DFT results

hexagonal La₂O₃ (P-3m1), Cr_La center, charge +1, spin 1, about C3v symmetry, nucleus: O with 1 Cr at 1.77 Å and 3 La at 2.62 to 2.69 Å, 1.77 Å from the atom with the most spin, mean of 3 alike by HSE06 -> p-orbital spin population in the atom's PAW sphere -0.003 electrons
amorphous phase of TiSi₂O₆, reaction Ti-O + NH3 → Ti-NH2 + H-O of one molecule with one Ti-O bond, at one 1.82 Å bond picked for a low transition state, with the attacked Ti bonded to 6 O, and the leaving O to 1 Si and 1 Ti at an angle of 140° to the bond, at the transition state by r2SCAN+rVV10 (remark: a learned potential made the glass; other bonds change too; the attacked bond doesn't fully break) -> attacked-Ti Bader charge 2.27 e, net Bader charge on the departing O -1.42 e, q_Bader(N of the molecule) -1.40 e, Bader effective charge of the H atom that undergoes transfer 0.59 e